{"formula": "interstitial O near the interface of orthorhombic Hf0.5Zr0.5O2(100) on amorphous SiO2", "case": "1.3 Å into the amorphous SiO2 from interface 1, bonded to 1 O + 1 Si at charge 0, bonded to 1 Hf + 1 Si at charge -2", "xc": "r2SCAN", "remark": "one site in one model; the same calculation in HSE06 missed its lab check", "ε(0/-2) above the valence band of orthorhombic-phase Hf₀.₅Zr₀.₅O₂ [eV]": 1.30}